{"formula": "(001) surface of hydroxylated monoclinic ZrO2, 7.5 bridging OH groups per nm², following adsorption of 1.9 HF per nm²", "case": "reaction HF(g) → HF(surface, split or whole), 1.07 nm² surface cell", "xc": "rev-vdW-DF2//r2SCAN+rVV10", "remark": "not checked against measurements", "mean energy of reaction for building up this coverage from zero [eV]": -1.41, "incremental reaction energy, averaged from 0.9 per nm² up to this coverage [eV]": -1.48}
{"formula": "Int-1 of uncatalysed aqueous hydrolysis of Si–N in the SiCN model cluster SiF3–NHCH3", "case": "3 further explicit waters, in pure water, associative path; at this point: adduct", "xc": "ωB97M-V/SMD//B3LYP-D4", "Si(central)–N(leaving) Wiberg index": 0.78, "central Si atomic charge (IAO) [e]": 1.98, "IAO partial charge of the leaving nitrogen atom [e]": -0.87, "Si–O Wiberg index for the newly created bond": 0.42}
{"formula": "polar o-HfO2 with 6.25% of the cations replaced by In and 1.56% of the O sites left vacant as compensation", "case": "Hf30In2O63 SQS (one configuration), (111) film strained biaxially by +2%, collective polarization reversal, o-t-o path", "xc": "HSE06 on r2SCAN+rVV10 geometries", "remark": "the tetragonal structure is distorted", "calculated energy gap (at the transition state) [eV]": 5.11}
{"formula": "one F atom on a free-standing graphene sheet with a 21.8° pentagon–heptagon tilt boundary", "case": "saddle-point configuration for penetration", "xc": "r2SCAN+rVV10", "remark": "bonds of the sheet break open", "maximum guest harmonic frequency in the rigid-sheet approximation [cm-1]": 880, "2nd largest harmonic wavenumber from the guest-only partial Hessian (sheet frozen) [cm-1]": 543, "harmonic wave number of the guest with the sheet clamped, 3rd highest mode, imaginary as negative [cm-1]": -249}
{"formula": "diffusion of the pair of substitutional Si and a vacancy on Al sites along the Σ3 (111)[1-10] symmetric tilt grain boundary in CsCl-type IrAl", "xc": "PBEsol", "remark": "not checked against measurements", "migration energy along [1-10] [eV]": 1.94, "migration energy along [11-2] [eV]": 1.94, "lowest activation energy for migration along the boundary minus that in the bulk [eV]": -0.62, "migration barrier in the easiest direction minus the bulk's, plus the segregation energy [eV]": 0.10}
{"formula": "bare AlN(10-10)", "case": "F atom (in BF2; bonded to B, and to Al of the surface) of reacted BF3 (split into BF2 (on Al and N) and F (on Al)), coverage 1.08 per nm²", "xc": "r2SCAN ΔSCF on r2SCAN+rVV10 geometries", "remark": "not checked against measurements; other products may be lower", "F 1s binding energy shift relative to F bonded to B in gas-phase BF3 [eV]": -1.50, "initial-state contribution to the fluorine 1s chemical shift from fluorine bonded to boron in BF3 vapour [eV]": 0.90, "final-state component ΔE_final of the F 1s shift from F bonded to B in BF3 gas [eV]": -2.40}
{"formula": "W(110), with half a layer of O in threefold hollows (2×1)", "case": "band of the symmetric C-H stretch of CH3 bonded to Si (3 modes per cell) at the reacting site after the step SiMe3(NMe2) → SiMe3* + NMe2*, 1.1 nm² cell", "xc": "r2SCAN+rVV10", "remark": "such values missed their lab check in r2SCAN+rVV10; the product may have lower forms", "intensity-weighted band center in the harmonic approximation [cm-1]": 3013, "anharmonic wavenumber estimated from a Morse potential [cm-1]": 2884, "ω_harm (D in place of H) [cm-1]": 2166}
{"formula": "single interstitial Sb atom in a-TaB2", "case": "initially placed in the largest voids and relaxed, averaged over sites", "xc": "r2SCAN", "remark": "a learned potential made the glass", "net Bader charge on Sb in the relaxed resting position [e]": -0.06, "VB(Sb), relaxed site [Å^3]": 19.5, "magnetic moment of Sb at rest [Bohr magnetons]": 0, "dNN of Sb at its relaxed site [Å]": 2.35}
{"formula": "Ru/o-Hf0.5Zr0.5O2/Ru stack in short circuit ((111)-oriented Pca2_1 film, (0001)-oriented metal)", "case": "6 cation planes thick, ordered alloy, hcp Ru strained to fit the film, abrupt single-domain model, polarization counted from cubic fluorite, with Zr in place of all the outermost cations at its top interface, at the bottom electrode", "xc": "r2SCAN+rVV10", "remark": "this method missed its lab check; includes any change in the interface's bonding", "electron barrier with polarization pointing away from the electrode minus that with it pointing toward the electrode [eV]": -0.19, "effective interfacial screening length [Å]": -0.024}
{"formula": "Zn-site-doped InGaZnO4 (R3m, Sn/(Sn + Zn) = 4 at.%, N_Sn = 4.9×10²⁰ cm⁻³)", "case": "crystalline, Ga and Zn in distinct layers, ordered neutral dopants, lattice constants fixed at pristine r2SCAN values, SOC neglected", "xc": "r2SCAN", "remark": "not checked against measurements", "EF relative to the CB edge (undoped host, rigid bands, equal number of added electrons) [eV]": 1.135, "DOS at the Fermi level in the rigid-band approximation (undoped host, same electron density) [per eV per cm³]": 1.7e+21}
{"formula": "W at the coincidence interface of Cu(111) with Ta-terminated trigonal Ta2N(0001)", "case": "substituting for Cu 3.1 Å from the interface plane, one solute atom per 0.72 nm², matched at 13:9 surface cells, rotated by 13.9°, Ta2N strained by -1.2% and -1.2%", "xc": "r2SCAN", "remark": "not checked against measurements; an idealized interface, with no sites tried inside the Ta2N", "segregation energy relative to a substitutional site in bulk Cu (negative = favorable segregation) [eV]": -0.39}
{"formula": "Mn-doped (20-21)[1-210] symmetric tilt grain boundary in hcp Ru", "case": "occupying Ru lattice sites, 4.18 solutes per nm²", "xc": "LDA + Landauer transport", "remark": "the same calculation in r2SCAN missed its lab check on pure metals' clean boundaries; what a magnetic solute adds depends strongly on the functional; may not be converged", "additional specific resistance due to the solute [fΩ m²]": 0.114, "resistance-area product [fΩ m²]": 0.581, "average reflection probability R [%]": 46.6, "G/A (Landauer) [×10¹⁵ S/m²]": 0.8017}